Simulation summary

When an O atom (of a hydroxyl; neighbours Zn at 1.95 Å (which has 4 O), Zn at 2.00 Å (4 O); H at 0.983 Å; 0.98 Å from the defect) at interstitial H (charge +1; as a hydroxyl; nearest metals Zn at 2.4 Å, Zn at 2.6 Å, Zn at 3.1 Å, Ga at 3.1 Å and Zn at 3.1 Å) in amorphous gallium-zinc oxide (1:5 Ga:Zn) is calculated with r²SCAN with half a core hole (remark: such values missed their lab check; a learned potential made the glass), the chemical shift of the O K absorption edge onset vs. the same atom with the defect absent is 1.87 eV and the O K-edge absorption centroid shift relative to the same atom without the defect is 1.21 eV.

We ran DFT-r2SCAN on a Zn atom (bonded to 4 O; 3.94 Å from the defect) at an O vacancy with one H 2.3 Å away (charge -1; as H on metal; the missing O was bonded to 1 In and 3 Zn; the metals nearest to the vacant site are In at 1.9 Å, Zn at 2.0 Å, Zn at 2.2 Å, Zn at 2.2 Å and In at 3.0 Å) in amorphous In-Zn oxide (In:Zn = 1:1) (remark: not checked against measurements; a learned potential made the glass; it may ionize in a larger cell; metals trap two of the electrons, and in HSE06 such forms are almost never as stable as charge +1; without the cell's charged background, about 0.2 eV higher per unit of positive charge; with the core hole its sign may differ) and found that its Zn 1s binding energy shift in the initial-state approximation, relative to the Zn mean in the pristine film is 0.15 eV and its initial-state chemical shift of the Zn 1s XPS binding energy from the same atom's defect-free value is -0.02 eV.

When the aqueous cleavage of the Si-Ge bond of Si(OH)2-Ge on an edge of a ten-atom cage cut from silicon and capped with H, as on a (100) face, with Si elsewhere (a cluster model of SiGe) by OH⁻ (3 further explicit waters, etchant at 1 mol/L, associative path) is calculated with ωB97M-V/SMD//B3LYP-D4 (remark: this method missed its lab check; in ωB97M-V/SMD it lies below a neighboring minimum, so is no barrier from that side), the G(TS2) − G(separated reactants) for the Si–Ge bond-breaking step at 25 °C is -14.2 kJ mol⁻¹.

We ran DFT-r2SCAN on an O atom (bonded to 2 In, 1 Ga and 1 Zn; 3.65 Å from the defect) at interstitial H (charge +1; as a hydroxyl; nearest metals In at 2.6 Å, In at 2.6 Å, In at 2.6 Å, Ga at 2.7 Å and In at 2.8 Å) in amorphous In-Ga-Zn-O (In:Ga:Zn = 3:1:1) (remark: not checked against measurements; a learned potential made the glass; includes a lasting rearrangement of the glass; without the cell's charged background, about 0.2 eV higher per unit of positive charge; with the core hole its sign may differ) and found that its O 1s binding energy shift in the initial-state approximation, relative to the O mean in the pristine film is 0.10 eV and its initial-state chemical shift of the O 1s XPS binding energy from the same atom's defect-free value is -0.19 eV.

When an O atom (bonded to 1 In and 2 Ga; 3.46 Å from the defect) at an O vacancy with one H 3.2 Å away (charge -1; as H on metal; the missing O was bonded to 3 In and 1 Ga; the metals nearest to the vacant site are Ga at 1.7 Å, In at 1.8 Å, In at 2.5 Å, Ga at 3.6 Å and Ga at 3.7 Å) in amorphous indium-gallium oxide (1:1 In:Ga) is calculated with HSE06 on r²SCAN geometries (remark: such values missed their lab check; a learned potential made the glass; metals trap two of the electrons, and in HSE06 such forms are almost never as stable as charge +1), the ¹⁷O quadrupolar coupling constant C_Q is 4.91 MHz.

When the reaction Al(CH3)3* → Al(CH3)2* + CH3* on Al/Ni-terminated NiAl(110) precovered with 3.0 (EtCp) per nm² (1.64 nm² cell) is calculated with r²SCAN+rVV10//rev-vdW-DF2 (remark: the same calculation in rev-vdW-DF2 missed its lab check on clean surfaces' barriers; the saddle has no imaginary mode on a rigid slab; the layer rearranges into a higher form than its reference, and a lower one may exist; any barrier to entering the layer is left out), the apparent activation barrier, referenced to the gas-phase reactant is 0.22 eV.

When the Zr$_{Y}$–Ge$_{Y}$ pair in cubic O$_3$Y$_2$ (Ia$\bar{3}$, cubic) (charge +1, spin 1/2, on the Y site with 6 O at a mean 2.28 Å and the Y site with 6 O at a mean 2.28 Å, about C1 symmetry, nucleus: O with 1 Ge at 1.85 Å and 3 Y at 2.34 to 2.52 Å, 1.85 Å from the atom with the most spin) is calculated with r²SCAN on HSE06 geometries (remark: this charge is never the stable one), the eQV_zz/h at the ¹⁷O nucleus is -5.25 MHz and the net spin within the atom's Voronoi cell is 0.080 electrons.

We ran RPBE on rescaled r²SCAN geometries on a freestanding 0.71-nm-thick (0001)-oriented thin film of CW (P$\bar{6}$m2, hexagonal) (5 atomic layers, both faces W-terminated, with 6.8 Cl atoms/nm² adsorbed in an ordered layer on the top face, 300 K, current along [11-20]) (remark: not checked against measurements; the adsorbed atoms are so close that they probably repel and overlap) and found that its ballistic conductance per unit width at E − E$_F$ = -0.2 eV is 4.37 G₀/nm, its ballistic conductance per unit width at E − E$_F$ = -0.1 eV is 4.57 G₀/nm, its ballistic conductance per unit width at E − E$_F$ = +0.1 eV is 4.84 G₀/nm and its ballistic conductance per unit width at E − E$_F$ = +0.2 eV is 4.64 G₀/nm.